Within PBEsol on HSE06 geometries, the Li-Au pair (Li_{i}–Au_{Si}) in c-Si (charge 0, spin 1, about C3v symmetry, nucleus: Si with 4 Si at 2.35 to 2.36 Å, 3.84 Å from the atom with the most spin, mean of 6 alike) (remark: the ground state is unsure; the isotropic part lacks core polarization) is found to have a ²⁹Si isotropic hyperfine coupling constant of -4.99 MHz and an axial component b of the ²⁹Si hyperfine tensor (A∥ = a + 2b) of -1.60 MHz.
Pt on the Si site in 4H-SiC (4H polytype, charge +1, spin 1/2, on the hexagonal site of Si, about Cs symmetry, nucleus: Si with 4 C at 1.87 to 1.88 Å, 3.14 Å from the atom with the most spin, mean of 2 alike) was studied in HSE06 hybrid DFT (remark: the isotropic part lacks core polarization), where its ²⁹Si isotropic hyperfine coupling constant equals -14.7 MHz and its axial component b of the ²⁹Si hyperfine tensor (A∥ = a + 2b) equals -1.56 MHz.